DFT results

PBEsol + Boltzmann transport with a constant relaxation time run on La7Pt3 (space group P63mc, no. 186), structure optimized with r2SCAN (remark: the same calculation in r2SCAN missed its lab check on Hall coefficients for a constant mean free path; the mean Hall coefficient's sign depends on the scattering that is assumed) finished: weak-field ordinary Hall coefficient at 295 K with the magnetic field along the a axis = 6.13 ×10⁻¹⁰ m³/C, initial slope dρ_H/dB of the ordinary Hall resistivity at 295 K for B ∥ c (negative if electron-like) = -10.2 ×10⁻¹⁰ m³/C, directional mean of the ordinary Hall coefficient for ωcτ ≪ 1 at 295 K (RH < 0 for electrons) = 0.690 ×10⁻¹⁰ m³/C
LAK + Boltzmann transport with a constant mean free path run on Mo2IrB2 (space group Pnnm, no. 58), geometry optimized at the r²SCAN level, axis convention c < a < b (remark: the same calculation in r2SCAN missed its lab check; the mean Hall coefficient's sign depends on the scattering that is assumed) finished: weak-field ordinary Hall coefficient at 295 K with the magnetic field along the a axis = -2.55 ×10⁻¹⁰ m³/C, weak-field ordinary Hall coefficient at 295 K with the magnetic field along the b axis = -1.03 ×10⁻¹⁰ m³/C, initial slope dρ_H/dB of the ordinary Hall resistivity at 295 K for B ∥ c (negative if electron-like) = 3.90 ×10⁻¹⁰ m³/C, directional mean of the ordinary Hall coefficient for ωcτ ≪ 1 at 295 K (RH < 0 for electrons) = 0.109 ×10⁻¹⁰ m³/C
HSE06 + Boltzmann transport with a constant mean free path run on CrB-type HfAl (space group Cmcm, no. 63), after r2SCAN structural relaxation, unit cell with a < c < b (remark: the same calculation in r2SCAN missed its lab check; so anisotropic that a polycrystal's value can lie far from the mean) finished: weak-field ordinary Hall coefficient at 295 K with the magnetic field along the a axis = 13.2 ×10⁻¹⁰ m³/C, weak-field ordinary Hall coefficient at 295 K with the magnetic field along the b axis = 1.18 ×10⁻¹⁰ m³/C, initial slope dρ_H/dB of the ordinary Hall resistivity at 295 K for B ∥ c (negative if electron-like) = 1.83 ×10⁻¹⁰ m³/C, directional mean of the ordinary Hall coefficient for ωcτ ≪ 1 at 295 K (RH < 0 for electrons) = 5.42 ×10⁻¹⁰ m³/C
r2SCAN + Boltzmann transport with a constant mean free path run on Ca7Ni4Sn13 (space group P4/m, no. 83), structure optimized with r2SCAN (remark: this method missed its lab check; so anisotropic that a polycrystal's value can lie far from the mean) finished: weak-field ordinary Hall coefficient at 295 K with the magnetic field along the a axis = 3.53 ×10⁻¹⁰ m³/C, initial slope dρ_H/dB of the ordinary Hall resistivity at 295 K for B ∥ c (negative if electron-like) = 29.9 ×10⁻¹⁰ m³/C, directional mean of the ordinary Hall coefficient for ωcτ ≪ 1 at 295 K (RH < 0 for electrons) = 12.3 ×10⁻¹⁰ m³/C
PBEsol + Boltzmann transport with a constant mean free path run on TiP-type HfP (space group P63/mmc, no. 194), structure optimized with r2SCAN (remark: the same calculation in r2SCAN missed its lab check) finished: weak-field ordinary Hall coefficient at 295 K with the magnetic field along the a axis = -12.0 ×10⁻¹⁰ m³/C, initial slope dρ_H/dB of the ordinary Hall resistivity at 295 K for B ∥ c (negative if electron-like) = -7.27 ×10⁻¹⁰ m³/C, directional mean of the ordinary Hall coefficient for ωcτ ≪ 1 at 295 K (RH < 0 for electrons) = -10.4 ×10⁻¹⁰ m³/C
PBEsol + Boltzmann transport with a constant mean free path run on SrAu2Al2 (space group P4/nmm, no. 129), structure optimized with r2SCAN (remark: the same calculation in r2SCAN missed its lab check; the mean Hall coefficient's sign depends on the scattering that is assumed; so anisotropic that a polycrystal's value can lie far from the mean) finished: weak-field ordinary Hall coefficient at 295 K with the magnetic field along the a axis = -0.587 ×10⁻¹⁰ m³/C, initial slope dρ_H/dB of the ordinary Hall resistivity at 295 K for B ∥ c (negative if electron-like) = 0.984 ×10⁻¹⁰ m³/C, directional mean of the ordinary Hall coefficient for ωcτ ≪ 1 at 295 K (RH < 0 for electrons) = -0.063 ×10⁻¹⁰ m³/C
PBEsol + Boltzmann transport with a constant relaxation time run on α-MoSi2, structure optimized with r2SCAN (remark: the same calculation in r2SCAN missed its lab check on Hall coefficients for a constant mean free path) finished: weak-field ordinary Hall coefficient at 295 K with the magnetic field along the a axis = -5.75 ×10⁻¹⁰ m³/C, initial slope dρ_H/dB of the ordinary Hall resistivity at 295 K for B ∥ c (negative if electron-like) = 49.3 ×10⁻¹⁰ m³/C, directional mean of the ordinary Hall coefficient for ωcτ ≪ 1 at 295 K (RH < 0 for electrons) = 12.6 ×10⁻¹⁰ m³/C
r2SCAN with spin–orbit coupling + Boltzmann transport with a constant relaxation time run on primitive tetragonal YRh4B4, structure optimized with r2SCAN (remark: the same calculation in r2SCAN missed its lab check on Hall coefficients for a constant mean free path) finished: weak-field ordinary Hall coefficient at 295 K with the magnetic field along the a axis = -0.672 ×10⁻¹⁰ m³/C, initial slope dρ_H/dB of the ordinary Hall resistivity at 295 K for B ∥ c (negative if electron-like) = -3.00 ×10⁻¹⁰ m³/C, directional mean of the ordinary Hall coefficient for ωcτ ≪ 1 at 295 K (RH < 0 for electrons) = -1.45 ×10⁻¹⁰ m³/C